Computed values

[r2SCAN] YHOSe in P21/m, (010)-oriented surface, film thickness 9.9 Å: γ_surf = 0.7 J/m^2
[r2SCAN] Fe5Co3Pd2 in P4/mmm, (101)-oriented surface, film thickness 8.1 Å: γ_surf = 2.4 J/m^2
[r2SCAN] Ga3P2As in Cc, (010)-oriented surface, film thickness 5.8 Å: γ_surf = 0.9 J/m^2
[vdW-DF-cx] Rh2O3(II)-type Ga2O3, (100)-oriented surface, film thickness 3.7 Å (remark: doubtful: it includes the strain energy of another functional's geometry): γ_surf = 1.6 J/m^2